First-principles data

HSE gives CsUV3O11 (P21/c) a calculated direct gap Eg^dir of 3.38 eV, a calculated band gap including spin-orbit coupling of 3.21 eV and a calculated minimum vertical band gap in the presence of SOC of 3.21 eV.

r2SCAN+U predicts that CsTlUBr6 (P-31c) has a calculated direct gap Eg^dir of 1.72 eV and a calculated band gap including spin-orbit coupling of 1.42 eV.

HSE predicts that ScPu2Br6 (C2/m) has a calculated direct gap Eg^dir of 0.89 eV.

r²SCAN gives monoclinic SrCa2IrO6 (P2_1/c) a calculated direct gap Eg^dir of 1.01 eV and a calculated band gap including spin-orbit coupling of 0.81 eV.

HSE gives Li2LaCeF8 (I-4) a calculated direct gap Eg^dir of 4.87 eV.

HSE predicts that triclinic Hg2RhF8 (P-1) has a calculated direct gap Eg^dir of 2.36 eV.

HSE predicts that LiBaVCl6 (P312) has a calculated direct gap Eg^dir of 2.97 eV.

HSE gives InICl2 (P-1) a calculated direct gap Eg^dir of 3.59 eV, a calculated band gap including spin-orbit coupling of 3.39 eV and a calculated minimum vertical band gap in the presence of SOC of 3.41 eV.

HSE gives triclinic NpP2IO8 (P-1) a calculated direct gap Eg^dir of 0.09 eV.

HSE gives monoclinic Ba2ZnO3 (C2/c) a calculated direct gap Eg^dir of 4.53 eV and a calculated band gap including spin-orbit coupling of 4.49 eV.

HSE gives rhombohedral Li6BiP (R-3m) a calculated direct gap Eg^dir of 1.98 eV, a calculated band gap including spin-orbit coupling of 0.44 eV and a calculated minimum vertical band gap in the presence of SOC of 1.45 eV.

HSE predicts that monoclinic KPb2CrBr8 (P2/m) has a calculated direct gap Eg^dir of 2.32 eV and a calculated band gap including spin-orbit coupling of 2.22 eV.